Task: estimate the r2SCAN meta-GGA result for dangling bond on a silicon atom with two Si and one O nearest neighbors, in the vicinity of the HfSiO₄/Si(001) interface (0.6 Å into the Si from interface 2, the lower (001) face of Si against HfSiO4, total charge -1, reaction: Si-H + H in a bond of the channel → bare Si + H2) (remark: one path at one site in one model; the bonds that change differ from those named; the same calculation in HSE06 missed its lab check).
Answer: activation energy of the forward reaction 1.19 eV, reverse activation energy 0.41 eV and reaction energy 0.78 eV